Computed values

formula	space group	case	method	remark	surface energy γ [J/m²]
In$_{2}$Al$_{3}$P$_{4}$As	Imm2, orthorhombic	(100)-oriented surface, 4.0 Å film	PET-OMat-S (machine-learned potential)	-	0.57
Ge$_{3}$C	R3m, rhombohedral	(11$\bar{2}$0)-oriented surface, 3.7 Å film	PET-OMat-S (machine-learned potential)	-	0.41
β-Ge$_{3}$N$_{4}$	-	(0001)-oriented surface, 4.6 Å film	DFT-LDA	-	2.47
IrAl$_{3}$	R$\bar{3}$m, rhombohedral	(11$\bar{2}$0)-oriented surface, 8.6 Å film	GGA-PBEsol	-	1.68
CaCdS$_{2}$O$_{8}$	Amm2, orthorhombic	(010)-oriented surface, 6.9 Å film	vdW-DF2	doubtful: it includes the strain energy of another functional's geometry	0.41
WMoN$_{2}$	Imm2, orthorhombic	(100)-oriented surface, 5.7 Å film	GGA-PBE	-	1.76
Ba$_{3}$NBi	P6$_{3}$/mmc, hexagonal	(10$\bar{1}$0)-oriented surface, 20.2 Å film	PET-MAD-S 1.6 (machine-learned potential)	-	0.41
trigonal Te	P3121	(0001) surface, 5.9 Å film	MS2	doubtful: it includes the strain energy of another functional's geometry	0.26